Calculated properties

Compound	System	Method	Remark	Initial-state coadsorption energy E_coads for both molecules (negative values indicate binding) [eV]	Reaction energy ΔE = E(separated products) − E(separated reactants) [eV]	Energy of reaction from the isolated reactants to the adsorbed products, without desorption [eV]
a-SiO2 with 4.1 OH/nm²	etch step (*O)3Si(OH) + HF(g) + H2O(g) → (*O)2SiF(OH) + *OH + H2O(g) (HF breaking the Si-O back bond, with H2O as the proton's relay), site with one Si atom initially bonded to four O atoms (1.59, 1.61, 1.64, 1.65 Å), 1.45 nm² surface cell	ωB97M-V//r²SCAN+rVV10 with a CCSD(T) cluster correction	not checked against measurements; one patch of a glass that a learned potential made; one site of one small amorphous model; the surface is metastable, as it has a lower form	-1.23	-1.08	-1.80